Simulation summary

compound  space group  case  functional  remark  result
nitrogen-doped 2H-MoTe$_2$ (P63/mmc) at a doping concentration of 1.6×10²¹ cm⁻³ (6.25% of Te sites)  -  bulk layered compound, periodic impurities in the neutral charge state, lattice vectors from r2SCAN+rVV10 before doping, SOC off  LAK on r2SCAN+rVV10 geometries  not checked against measurements  computed ΔE$_g$ on doping (host-like band edges) 0.486 eV
reaction Al(Me-amd)Cl2* → Al(Me-amd)Cl* + Cl* on Al/Cu-terminated θ-CuAl2(101)  -  Me-amd: N,N'-dimethylacetamidinate  rev-vdW-DF2  this method puts whole depositions too far uphill  energy change of the surface reaction, each species adsorbed on its own 0.08 eV
single Ta atom adsorbed at an A-type, square-microfaceted step of Pd(111)  -  -  r2SCAN+rVV10  this method missed its lab check on barriers; the adatom is metastable, as it's lower once it enters or rearranges the surface; the program warned about an electronic state; the slab's magnetism may be an artefact  terrace migration energy for hopping, upper terrace 0.147 eV; step-edge crossing barrier for a downward hop, referenced to the adatom at the upper edge 1.832 eV; energy barrier for an adatom at the upper step edge to descend by exchange with a step-edge atom 0.352 eV
intact Si–O bond near the interface between Si$_4$O$_5$N$_2$ and Si(001)  -  1.4 Å into the amorphous Si4O5N2 from interface 1, total charge 0, reaction: among the atoms of Si-O + H2O, a step that breaks O-H and forms Si-O and O-H  HSE06 + transition-state theory with a kT/h prefactor  one path at one site in one model; a more direct path may be much lower; an end point may not be fully relaxed; not checked against measurements  log10 of the ZPE-corrected forward rate constant in s⁻¹ at 125 °C -10.1; log10 of the ZPE-corrected forward rate constant in s⁻¹ at 400 °C -0.5; common logarithm of the zero-point-corrected back-reaction rate in s⁻¹ at 125 °C 1.5; common logarithm of the zero-point-corrected back-reaction rate in s⁻¹ at 400 °C 6.4
reaction HCOOH* → HCO* + OH* on Ru(0001) precovered with 1.3 dmpd per nm²  -  1.59 nm² cell, dmpd: 2,4-dimethylpentadienyl  rev-vdW-DF2  this method missed its lab check on clean surfaces' barriers; the clean surface's cell may differ in width  transition-state energy relative to that on the clean surface, both referenced to the gas phase 0.01 eV
layered hexagonal phase of ZnO with scandium on 8.33% of the cation sites and a compensating cation-vacancy concentration of 4.17% of those sites, constrained to stay flat  -  zero external stress, random alloy modelled by one Zn$_{42}$Sc$_4$O$_{48}$ SQS  HSE06 on r2SCAN+rVV10 geometries  not checked against measurements  relative energy with respect to the wurtzite phase 71.5 meV per formula unit
reaction H2* → 2 H* on Co/Si-terminated CoSi(100) precovered with 13.7 Si per nm²  -  A = 1.17 nm²  optB88-vdW//rev-vdW-DF2  the same calculation in rev-vdW-DF2 missed its lab check on clean surfaces' barriers; it binds differently on the clean surface  transition-state energy relative to that on the clean surface, both referenced to the gas phase 0.75 eV
Si substituting for Sc at the coincidence interface of Al3Sc(111) with Si-terminated 3C-SiC(111)  -  substituting on the most open Sc site, one solute atom per 1.16 nm², matched at 4:13 surface cells, rotated by 13.9°, SiC strained by 4.1% and 4.1%  r2SCAN meta-GGA  not checked against measurements; an idealized interface, with no sites tried inside the SiC  segregation energy E$_{seg}$ (zero: solute substituting in bulk Al$_3$Sc, negative: bound) -0.78 eV
clean AlN(10$\bar{1}$0)  -  ordered monolayer of the carboxylic acid C12H22O2 (R-COOH → RCOO* + H*, R = undec-10-enyl, H* on a surface anion)  r2SCAN+rVV10 on rev-vdW-DF2 geometries  not checked against measurements; a small difference, which magnifies errors  differential reaction energy per molecule from 2.59 to 3.24 molecules/nm² (negative = favorable) -5.7 eV; differential reaction energy per molecule from 3.24 to 4.32 molecules/nm² (negative = favorable) -3.1 eV
amorphous SiO$_2$ (4.1 F nm⁻²)  -  ligand transfer F* + SOCl2 → Cl* + SOFCl, which hands Cl to a top Si atom (originally bonded to 3 O and 1 F), cell area 1.45 nm²  rev-vdW-DF2//r2SCAN+rVV10  r2SCAN+rVV10 missed its lab check on barriers; one patch of a glass that a learned potential made; the surface is metastable, as it has a lower form  E$_a$ from the adsorbed state 2.17 eV; saddle-point energy relative to the separated reactants 1.76 eV; activation energy of the reverse reaction, measured from the adsorbed products 1.46 eV; effective activation energy E$_a$,eff (largest uphill climb from any state to a later one, desorption included) 2.17 eV
β-Ga2O3  C2/m  F on O's site next to a vacancy of Ga, on the Ga site with 4 O neighbours at a mean 1.84 Å and the O site with 3 Ga neighbours at a mean 1.91 Å, net spin 1 μB at charge -1 and 0 μB at charge -2, in a metastable form at charge -1  HISS  this method missed its lab check  (2−/−) double acceptor level above the valence band 2.17 eV; (2−/−) double acceptor level below the conduction band 3.22 eV
cleavage of SiH$_3$N(CH$_3$)$_2$* into SiH$_2$N(CH$_3$)$_2$* + H* on a NiSi$_2$(111) slab terminated by Si and pre-covered by 5.2 CH$_2$CHCH$_2$ per nm²  -  A = 1.15 nm²  harmonic transition-state theory on rev-vdW-DF2  this method missed its lab check on clean surfaces' barriers; the surface itself rearranges; the layer has a lower arrangement that the search missed; the search may have missed a lower arrangement of the layer; the barrier may be too low, as DFT didn't follow the whole path; may be too fast, as any rise to the separated fragments isn't counted  log10(k$_f$/s⁻¹) at 200 °C -8.6; log10(k$_f$/s⁻¹) at 300 °C -5.0; log10(k$_f$/s⁻¹) at 400 °C -2.5
amorphous In-Zn mixed oxide with a molar In-to-Zn ratio of 1:1  -  O atom (bonded to 2 In and 1 Zn; 3.29 Å from the defect) at interstitial H (charge -1; as H on metal; nearest metals In at 1.8 Å, In at 2.7 Å, Zn at 2.9 Å, In at 2.9 Å and Zn at 3.5 Å)  r2SCAN meta-GGA  not checked against measurements; a learned potential made the glass; the structure isn't a minimum in HSE06; usually not the lowest form at this charge; without the cell's charged background, about 0.2 eV higher per unit of positive charge; with the core hole its sign may differ  initial-state O 1s binding energy relative to the average for oxygen in the defect-free film 0.09 eV; O 1s binding energy shift in the initial-state approximation, relative to the same atom without the defect -0.04 eV
Nb2N  P-31m  Os on N's site, the lowest of the inequivalent sites  r2SCAN meta-GGA  not checked against measurements  solution energy of Os relative to bulk Os and N$_2$ 7.53 eV
Cu substituting for Mo at the coincidence interface of tetragonal MoSi$_2$(110) with Ti(0001)  -  one solute per 0.71 nm² of interface, lattice-matched at 4:9 surface cells with a 0.1° twist, mismatch strain of 2.8% and 2.5% taken up by Ti  r2SCAN meta-GGA  not checked against measurements; an idealized interface, with no sites tried inside the Ti; the conductor would break within itself first  free-surface segregation energy from a substitutional site in bulk MoSi$_2$ (negative if bound), solute on the MoSi$_2$ fracture surface -3.03 eV
perovskite BaTiO3 with 1 Ca for Ba and 1 Hf for Ti in 8 formula units  -  one quasi-random cell, stress-free, space group R3m, pseudocubic axes a ≤ b ≤ c, single domain at 0 K and fixed strain  DFT-LDA  the same calculation in r2SCAN+rVV10 missed its lab check; the cell is polar, so this may be a frozen ferroelectric's response  smallest principal component of the static permittivity tensor 38.3; middle eigenvalue of ε$_{static}$ 95.2; largest principal zero-frequency dielectric constant 95.2
gaseous HOCl  -  name: hypochlorous acid  binary-encounter-Bethe (BEB) theory on G0W0 levels//ωB97X-D3(BJ)  not checked against measurements  electron-impact total ionization cross section (TICS) at 100 eV 5.24 Å²; electron-impact total ionization cross section (TICS) at 200 eV 4.28 Å²; electron-impact total ionization cross section (TICS) at 500 eV 2.56 Å²; electron-impact total ionization cross section (TICS) at 1000 eV 1.56 Å²
otherwise H-saturated Ge(001)(2×1)  -  reaction Br* + H* → HBr(g) (recombinative desorption) at neighbouring atoms of two dimers in one row (Ge-Br and Sn-H), surface supercell of 2.56 nm²  rev-vdW-DF2//r2SCAN+rVV10  not checked against measurements  ΔE$_{rxn}$ (separated products) 1.70 eV; reaction energy ΔE before by-product desorption, products adsorbed 1.36 eV; E$_{des}$ of the gaseous product 0.34 eV
gas-phase protolysis Ti(CH3)2Cp2 + HCl → Ti(CH3)Cp2Cl + CH4  -  -  transition-state theory with Eckart tunneling on PW6B95-D3(BJ)//ωB97X-D3(BJ)  the same calculation in ωB97M-V missed its lab check on rates  log10(k$_∞$/cm³ molecule⁻¹ s⁻¹) at 100 °C -15.0; log10(k$_∞$/cm³ molecule⁻¹ s⁻¹) at 200 °C -14.8; log10(k$_∞$/cm³ molecule⁻¹ s⁻¹) at 300 °C -14.7; log10(k$_∞$/cm³ molecule⁻¹ s⁻¹) at 400 °C -14.5
interstitial hydrogen near the interface between amorphous Al$_2$O$_3$ and monolayer MoS$_2$  -  0.4 Å into monolayer MoS$_2$ from interface 1, bonded to 1 O in charge state +1 and to 1 S in charge state -1  HSE06+D3(BJ)  one site in one model  total spin magnetisation in charge state -1 0.00 μ_B; shortest bond length of the H atom, to S, charge state -1 1.383 Å; IAO atomic charge of H for the defect in charge state -1 0.05 e
amorphous In-Ga mixed oxide with a molar In-to-Ga ratio of 1:1  -  O atom (bonded to 3 In and 1 Ga; 2.36 Å from the defect) at an O vacancy (charge +2; the missing O was bonded to 1 In and 2 Ga; nearest metals Ga at 2.2 Å, Ga at 2.3 Å, In at 2.5 Å, Ga at 2.8 Å and Ga at 3.6 Å)  LAK on r2SCAN geometries  such values missed their lab check; a learned potential made the glass; the sign means little, as η is near 1  ¹⁷O QCC (C_Q) 3.24 MHz
R3m γ-InSe with 3.12% P_Se (P concentration 5.3×10²⁰ cm⁻³)  -  3D bulk layered phase, charge-neutral ordered dopants, site bonded to 3 In, lower half of its layer along z, undoped r2SCAN+rVV10 cell, 3m dopant site, no spin-orbit  LAK on r2SCAN+rVV10 geometries  not checked against measurements; another form is close in energy, and other methods may prefer it  number of free holes contributed by each dopant atom 1
amorphous In-Zn mixed oxide with a molar In-to-Zn ratio of 1:5  -  O atom (bonded to 4 Zn; 2.95 Å from the defect) at an O vacancy holding one H (charge +1; as H on metal; the missing O was bonded to 1 In and 3 Zn; nearest metals Zn at 2.0 Å, Zn at 2.2 Å, In at 2.6 Å, Zn at 2.7 Å and Zn at 3.2 Å)  r2SCAN meta-GGA  not checked against measurements; a learned potential made the glass; without the cell's charged background, about 0.2 eV higher per unit of positive charge; with the core hole its sign may differ  initial-state O 1s binding energy relative to the average for oxygen in the defect-free film 0.03 eV; O 1s binding energy shift in the initial-state approximation, relative to the same atom without the defect 0.10 eV
amorphous In-Zn oxide (In:Zn = 1:2)  -  O atom (bonded to 2 In and 2 Zn; 3.39 Å from the defect) at an O vacancy holding one H (charge -1; as H on metal; the missing O was bonded to 4 Zn; nearest metals Zn at 1.7 Å, Zn at 1.7 Å, Zn at 1.9 Å, Zn at 2.3 Å and Zn at 3.2 Å)  HSE06 on r2SCAN geometries  such values missed their lab check; a learned potential made the glass; it may ionize in a larger cell; metals trap two of the electrons, and in HSE06 such forms are almost never as stable as charge +1; the sign means little, as η is near 1  ¹⁷O QCC (C_Q) -2.99 MHz
non-crystalline In–Ga–Zn oxide with [In]:[Ga]:[Zn] = 2:1:1  -  H atom (neighbours Ga at 1.57 Å (which has 3 O), Ga at 1.99 Å (4 O); nearest O at 2.46 and 2.49 Å) at an O vacancy with one H 2.4 Å away (charge 0; as H on metal; the missing O was bonded to 1 In and 2 Ga; the metals nearest to the vacant site are In at 1.8 Å, In at 2.4 Å, Ga at 2.6 Å, Zn at 3.0 Å and Ga at 3.5 Å)  r2SCAN meta-GGA  not checked against measurements; a learned potential made the glass; this form is never the stable one in HSE06  Fermi contact term of the ¹H hyperfine interaction 44.5 MHz; ¹H hyperfine coupling tensor principal component (smallest in magnitude) 40.7 MHz; intermediate-magnitude principal value of the ¹H hyperfine tensor 42.1 MHz; ¹H hyperfine interaction along the principal axis of strongest coupling 50.5 MHz
gas-phase oxidative addition of H$_2$O to Pt(CH$_3$)$_2$(CO)$_2$ to form PtH(CH$_3$)$_2$(OH)(CO)$_2$  -  -  transition-state theory with Eckart tunneling on ωB97M-V//ωB97X-D3(BJ)  this method missed its lab check on rates; may be far slower at low pressure  log10(k$_∞$/cm³ molecule⁻¹ s⁻¹) at 100 °C -54.1; log10(k$_∞$/cm³ molecule⁻¹ s⁻¹) at 200 °C -45.6; log10(k$_∞$/cm³ molecule⁻¹ s⁻¹) at 300 °C -40.0; log10(k$_∞$/cm³ molecule⁻¹ s⁻¹) at 400 °C -36.0
hydroxylated m-HfO$_2$($\bar{1}$11) surface with terminal OH, bridging OH and H$_2$O coverages of 2.3, 2.3 and 2.3 nm⁻²  -  F atom (bonded to 2 Hf of the surface) of reacted XeF2 (split into Xe (with no bond to the surface) and 2 × F (on Hf)), θ = 0.76 nm⁻²  PBEsol ΔSCF on r2SCAN+rVV10 geometries  its lab check passed, but had no case like this; other products may be lower  F 1s binding energy (referenced to the vacuum level of the adsorbate-free surface, calibrated to one measured line) 689.56 eV
non-crystalline In–Ga–Zn oxide with [In]:[Ga]:[Zn] = 1:4:1  -  Zn atom (bonded to 5 O; 3.92 Å from the defect) at an O vacancy holding one H (charge -1; as H on metal; the missing O was bonded to 3 Ga; nearest metals Ga at 1.6 Å, Ga at 1.7 Å, Ga at 2.1 Å, Ga at 3.4 Å and Ga at 3.5 Å)  LAK on r2SCAN geometries  such values missed their lab check; a learned potential made the glass; metals trap two of the electrons, and in HSE06 such forms are almost never as stable as charge +1  C_Q(⁶⁷Zn) 14.8 MHz
oxygen-vacancy–chlorine complex near the interface of o-HfO$_2$(100) grown on a-SiO$_2$  -  0.3 Å beyond interface 1, inside orthorhombic HfO$_2$  HISS  one site in one model; the passivant doesn't stay bonded at the defect; its depth differs with its charge; not checked against measurements  binding energy (positive if bound) relative to a free Cl atom (Fermi level at the VBM of orthorhombic HfO2) 2.92 eV
[ScF$_3$(OH)(H$_2$O)$_2$]⁻(aq)  -  distorted octahedral coordination, spin singlet  ωB97M-V/SMD//B3LYP-D4 with no outer waters  -  intrinsic atomic orbital partial charge on scandium 1.38 e; mean IAO ligand charge ⟨q(F)⟩ -0.68 e; average IAO charge per water ligand 0.13 e; IAO charge on the hydroxide ligand -0.60 e; q$_{IAO}$(most positive H) 0.428 e
rhombohedral LAO  -  Pd$_\text{i}$  HSE06 hybrid DFT  a lower state may be missing; a further charge may be stable; this method missed its lab check  maximum stable charge state 2 e; lowest charge state that is stable 0.00 e
reaction Al(N(CH3)2)2(iPr-amd)* → Al(N(CH3)2)2* + iPr-amd* on Al/Cu-terminated η2-CuAl(001) (axes b < c < a)  -  iPr-amd: N,N'-diisopropylacetamidinate  rev-vdW-DF2  DFT didn't follow the whole path  breaking Al-N bond distance at the TS 2.51 Å; modulus of the imaginary harmonic frequency of the transition structure on a rigid slab 127 cm⁻¹; net Bader charge on the adsorbate in the activated complex -0.90 e; ZPE(TS) − ZPE(reactant state) -0.03 eV